{"compound": "monoclinic AsCdSbSn", "space_group": "#9", "system": "Mg_Cd center, 1 in 8", "method": "HSE", "energy of substitution [eV]": -0.6}
{"compound": "InPb2I5", "space_group": "Fmmm", "system": "neutral I-on-Pb antisite (site 2 of 2), 32-atom cell", "method": "HSE", "remark": "doubtful", "computed widest gap in the density of states around EF [eV]": 1.196}